Formula & Symmetry & System & Theory & Remark & Result \\
\hline
LaNiSb (10-12) & #194 & terminated by NiSb over 2 La & r²SCAN & - & work function Φ 3.09 eV \\
ordered Hg0.5Cd0.5Te0.5Se0.5 & #160 & vanadium on the cadmium site & r2SCAN+rVV10 with HSE06 band edges & further charges may be stable & no. of unpaired e⁻ (charge +1) 2; no. of unpaired e⁻ (charge 0) 3 \\
calciotantite (CaTa4O11) & - & (10-10) face, terminated by 2 O over 2 O and 2 Ta, from the bulk band edges & r²SCAN & - & E_vac − E_CBM 3.08 eV \\
TeOF2 (10-1) & #4 & terminated by F over F, 2 Te and O & r²SCAN & - & average surface stress (f_xx + f_yy)/2 (positive in tension) 0.2 N/m \\
ordered Sr0.5Ca0.5MoO4 (100) & #119 & terminated by 2 O over SrCaMo2O4, from the bulk band edges & HSE06 & - & E_vac − E_CBM 3.47 eV \\
Gd3RuO7 (101) & #63 & terminated by half a layer of O over O and O & r²SCAN & - & computed band gap at the surface 0.42 eV \\
delafossite YCuO2 (01-15) & #166 & terminated by half a layer of Cu over YO2 & r²SCAN & - & surface energy γ 1.16 J/m^2 \\
olivine Mg2GeO4 & - & Va(Ge), in the growth limit that most favours this defect & r2SCAN with HSE06 band edges & further charges may be stable & energy of formation for net charge -4 with the electron chemical potential at the VBM 20.36 eV \\